DFT results

zinc-blende cuprous bromide by r2SCAN+rVV10 => shear modulus 11 GPa, Young's modulus 30 GPa
Be2Ge2As3P in C2, No. 5 by r²SCAN => shear modulus 61 GPa, Young's modulus 147 GPa
Zr4BN in Imma, No. 74 by r²SCAN => shear modulus 63 GPa, Young's modulus 163 GPa
BaGa in R-3m by r2SCAN+rVV10 => shear modulus 10 GPa, Young's modulus 25 GPa
InAuSr in Pnma, No. 62 by GGA-PBEsol => shear modulus 21 GPa, Young's modulus 57 GPa
Mg2GeSe4 in Pnma by r²SCAN => shear modulus 25 GPa, Young's modulus 65 GPa
Heusler AlTiCo2 in Fm-3m, No. 225 by r²SCAN => shear modulus 122 GPa, Young's modulus 297 GPa
Mn2Th3Ge7 in Cmmm, No. 65 by r²SCAN => shear modulus 55 GPa, Young's modulus 138 GPa